Computed values

## In-Ga-O in the amorphous phase (In:Ga at. ratio 3:1), O atom (bonded to 4 In; to 3 In and 1 Ga without the defect; 3.02 Å from the defect) at an O vacancy (charge 0; the missing O was bonded to 3 In and 1 Ga; nearest metals In at 1.5 Å, In at 2.4 Å, Ga at 2.5 Å, In at 2.6 Å and In at 2.8 Å)
r²SCAN results
remark: such values missed their lab check; a learned potential made the glass; it may ionize in a larger cell; includes a lasting rearrangement of the glass; the sign means little, as η is near 1
¹⁷O quadrupolar coupling constant C_Q: -2.14 MHz
electric field gradient asymmetry parameter: 0.95

## Ga-Zn-O in the amorphous phase (Ga:Zn at. ratio 1:2), O atom (bonded to 2 Ga and 2 Zn at 1.89 to 2.21 Å), defect-free, quenched sample 7
HSE06 on r2SCAN geometries results
remark: such values missed their lab check; a learned potential made the glass
¹⁷O quadrupolar coupling constant C_Q: -3.15 MHz

## In-Zn-O in the amorphous phase (In:Zn at. ratio 2:1), O atom (bonded to 2 In and 2 Zn; 3.45 Å from the defect) at an O vacancy (charge 0; the missing O was bonded to 4 In; nearest metals In at 1.4 Å, In at 2.0 Å, In at 2.4 Å, In at 2.8 Å and Zn at 3.7 Å)
r²SCAN results
remark: such values missed their lab check; a learned potential made the glass; the sign means little, as η is near 1
¹⁷O quadrupolar coupling constant C_Q: -2.13 MHz
electric field gradient asymmetry parameter: 0.91

## amorphous 3:1:1 indium-gallium-zinc oxide, O atom (bonded to 3 In and 1 Ga; 3.21 Å from the defect) at an O vacancy (charge 0; the missing O was bonded to 4 In; nearest metals In at 1.8 Å, In at 2.1 Å, In at 2.4 Å, In at 2.6 Å and In at 3.8 Å)
HSE06 on r2SCAN geometries results
remark: such values missed their lab check; a learned potential made the glass; the sign means little, as η is near 1
¹⁷O quadrupolar coupling constant C_Q: -1.83 MHz

## amorphous 4:1:1 indium-gallium-zinc oxide, O atom (bonded to 3 In; 2.54 Å from the defect) at an O vacancy with one H 2.5 Å away (charge -1; as H on metal; the missing O was bonded to 4 In; the metals nearest to the vacant site are In at 1.9 Å, In at 2.0 Å, In at 2.0 Å, In at 2.4 Å and In at 3.7 Å)
HSE06 on r2SCAN geometries results
remark: such values missed their lab check; a learned potential made the glass; the structure isn't a minimum in HSE06; it may ionize in a larger cell; metals trap two of the electrons, and in HSE06 such forms are almost never as stable as charge +1; includes a lasting rearrangement of the glass
¹⁷O quadrupolar coupling constant C_Q: 5.92 MHz

## amorphous In-Ga oxide (In:Ga = 1:2), O atom (bonded to 1 In and 2 Ga; 2.43 Å from the defect) at interstitial H (charge +1; as a hydroxyl; nearest metals Ga at 2.3 Å, Ga at 2.4 Å, In at 2.5 Å, Ga at 3.0 Å and In at 3.0 Å)
r²SCAN results
remark: such values missed their lab check; a learned potential made the glass; the sign means little, as η is near 1
¹⁷O quadrupolar coupling constant C_Q: -3.09 MHz
electric field gradient asymmetry parameter: 0.97

## amorphous 2:3:1 indium-gallium-zinc oxide, O atom (neighbours Ga at 1.82 Å (which has 4 O), Ga at 1.87 Å (4 O), Ga at 2.00 Å (4 O); 2.47 Å from the defect) at an O vacancy holding one H (charge -1; as H on metal; the missing O was bonded to 1 In, 2 Ga and 1 Zn; nearest metals In at 1.6 Å, Ga at 2.0 Å, Ga at 2.1 Å, Zn at 2.7 Å and Ga at 3.5 Å)
r²SCAN results
remark: such values missed their lab check; a learned potential made the glass; it may ionize in a larger cell; metals trap two of the electrons, and in HSE06 such forms are almost never as stable as charge +1
¹⁷O quadrupolar coupling constant C_Q: 5.90 MHz
electric field gradient asymmetry parameter: 0.74

## amorphous 1:3:2 indium-gallium-zinc oxide, O atom (of a hydroxyl; neighbours Zn at 2.04 Å (which has 4 O), Ga at 2.13 Å (6 O), In at 2.47 Å (5 O); H at 0.971 Å; 0.97 Å from the defect) at interstitial H (charge -1; as a hydroxyl; nearest metals Zn at 2.4 Å, Ga at 2.4 Å, In at 2.7 Å, Zn at 2.8 Å and Zn at 2.8 Å)
LAK on r2SCAN geometries results
remark: such values missed their lab check; a learned potential made the glass; metals trap two of the electrons, and in HSE06 such forms are almost never as stable as charge +1
¹⁷O quadrupolar coupling constant C_Q: -7.09 MHz
electric field gradient asymmetry parameter: 0.42

## amorphous 1:1:2 indium-gallium-zinc oxide, O atom (bonded to 2 Ga and 1 Zn; 2.84 Å from the defect) at interstitial H (charge +1; as a hydroxyl; nearest metals Ga at 2.5 Å, Zn at 2.6 Å, Ga at 2.7 Å, In at 2.7 Å and In at 2.8 Å)
HSE06 on r2SCAN geometries results
remark: such values missed their lab check; a learned potential made the glass; includes a lasting rearrangement of the glass
¹⁷O quadrupolar coupling constant C_Q: 5.32 MHz

## glassy Ga2O3, O atom (bonded to 3 Ga; 3.33 Å from the defect) at interstitial H (charge -1; as a hydroxyl; nearest metals Ga at 2.4 Å, Ga at 2.6 Å, Ga at 3.0 Å, Ga at 3.4 Å and Ga at 3.4 Å)
HSE06 on r2SCAN geometries results
remark: such values missed their lab check; a learned potential made the glass; metals trap two of the electrons; includes a lasting rearrangement of the glass
¹⁷O quadrupolar coupling constant C_Q: 4.24 MHz

## In-Zn-O in the amorphous phase (In:Zn at. ratio 1:3), O atom (bonded to 1 In and 3 Zn at 2.01 to 2.10 Å), defect-free, quenched sample 6
HSE06 on r2SCAN geometries results
remark: such values missed their lab check; a learned potential made the glass; the sign means little, as η is near 1
¹⁷O quadrupolar coupling constant C_Q: 2.38 MHz

## melt-quenched amorphous InGaZnO4 (quench rate 270 K/ps), O atom (bonded to 2 In, 1 Ga and 1 Zn; 2.87 Å from the defect) at an O vacancy with one H 2.3 Å away (charge -1; as H on metal; the missing O was bonded to 2 In and 2 Zn; the metals nearest to the vacant site are Zn at 1.6 Å, In at 1.8 Å, Zn at 1.9 Å, In at 2.3 Å and Ga at 3.4 Å)
r²SCAN results
remark: such values missed their lab check; a learned potential made the glass; it may ionize in a larger cell; metals trap two of the electrons, and in HSE06 such forms are almost never as stable as charge +1
¹⁷O quadrupolar coupling constant C_Q: -1.62 MHz
electric field gradient asymmetry parameter: 0.71

## amorphous 2:1:2 indium-gallium-zinc oxide, O atom (bonded to 1 Ga and 2 Zn at 1.80 to 1.96 Å), defect-free, quenched sample 6
HSE06 on r2SCAN geometries results
remark: such values missed their lab check; a learned potential made the glass
¹⁷O quadrupolar coupling constant C_Q: 4.35 MHz

## Ga-Zn-O in the amorphous phase (Ga:Zn at. ratio 1:5), O atom (bonded to 4 Zn at 1.94 to 2.23 Å), defect-free, quenched sample 6
r²SCAN results
remark: such values missed their lab check; a learned potential made the glass
¹⁷O quadrupolar coupling constant C_Q: -1.53 MHz
electric field gradient asymmetry parameter: 0.43

## amorphous 1:3:6 indium-gallium-zinc oxide, O atom (bonded to 1 In and 3 Zn at 1.92 to 2.11 Å), defect-free, quenched sample 5
r²SCAN results
remark: such values missed their lab check; a learned potential made the glass
¹⁷O quadrupolar coupling constant C_Q: -2.88 MHz
electric field gradient asymmetry parameter: 0.51

## amorphous 5:1:3 indium-gallium-zinc oxide, O atom (bonded to 4 In; 3.62 Å from the defect) at interstitial H (charge +1; as a hydroxyl; nearest metals Zn at 2.6 Å, In at 2.6 Å, In at 2.7 Å, In at 2.7 Å and In at 2.8 Å)
LAK on r2SCAN geometries results
remark: such values missed their lab check; a learned potential made the glass
¹⁷O quadrupolar coupling constant C_Q: 3.42 MHz